First-principles data

crystal; space group; system; functional; remark; distance between the Ru-Ru neighbours that the load stretches most (at 6% tensile strain) [Å]; distance between the Ru-Ru neighbours that the load stretches most (at 9% tensile strain) [Å]; distance between the Ru-Ru neighbours that the load stretches most (at 12% tensile strain) [Å]; distance between the Ru-Ru neighbours that the load stretches most (at 15% tensile strain) [Å]; distance between the Ru-Ru neighbours that the load stretches most (at 18% tensile strain) [Å]; distance between the Ru-Ru neighbours that the load stretches most (at 21% tensile strain) [Å]
Ru; Fm-3m; in uniaxial strain normal to (110), lateral lattice held; r2SCAN; "run without spin, though a magnetic state lies lower at the highest stress; past the first instability in r2SCAN"; 2.837; 2.917; 2.997; 3.078; 3.158; 3.238